Calculated properties

cubic diamond (carbon), substitutional aluminum dopant, charge 0, spin 1/2, about C3v symmetry, nucleus: C with 3 C at 1.50 to 1.52 Å and 1 Al at 1.77 Å, 2.92 Å from the atom with the most spin, mean of 3 alike | PBEsol on HSE06 geometries | carbon-13 contact hyperfine coupling 1.14 MHz | dipolar ¹³C hyperfine coupling constant T (A∥ = a_iso + 2T) 3.94 MHz | Voronoi atomic spin population ρ 0.029 electrons
4H-carborundum, boron dopant on a silicon site next to a boron dopant on a silicon site, 4H polytype, charge -1, spin 1/2, on the hexagonal site of Si and the hexagonal site of Si, about C1 symmetry, nucleus: C with 1 B at 1.66 Å and 3 Si at 1.89 to 1.92 Å, 3.17 Å from the atom with the most spin | PBEsol on HSE06 geometries | carbon-13 contact hyperfine coupling 7.12 MHz | dipolar ¹³C hyperfine coupling constant T (A∥ = a_iso + 2T) 3.27 MHz | Voronoi atomic spin population ρ 0.030 electrons